Computed values

1. TaMnRh2 [P4/mmm]: TASK magnetic moment 0.91 μB per atom
2. Cu10CoNi [#139]: r²SCAN magnetic moment 0.21 μB per atom
3. Fe3Ge [Pm-3m], -1.6% biaxial strain in the (001) plane: mBEEF magnetic moment 1.87 μB per atom; vs experimental value: unstrained Fe3Ge (cubic, Pm-3m): saturation moment per atom 1.65 μB
4. LiLa2RuO6 [#14]: GGA-PBEsol (remark: not the ground state) magnetic moment 0.30 μB per atom
5. FeTaF6 [#225], under uniaxial strain of -1% in the [001] direction: HSE magnetic moment 0.38 μB per atom
6. Fe6ZnGe [#123], -0.8% equibiaxial strain in (001): r²SCAN magnetic moment 1.84 μB per atom
7. MnMgC2O6 [#148]: GGA-PBEsol magnetic moment 0.50 μB per atom
8. MnFe2Co3 [#123], +2.4% equibiaxial strain in (110): TM magnetic moment 2.32 μB per atom
9. Co2NiAl [#123]: optB88-vdW magnetic moment 0.69 μB per atom
10. MnPb [#198]: HISS magnetic moment 2.19 μB per atom
11. FePd2Cu [#69]: HSE magnetic moment 1.04 μB per atom
12. Zr2FeRh [P4/mmm]: PBEsol+SOC magnetic moment 0.20 μB per atom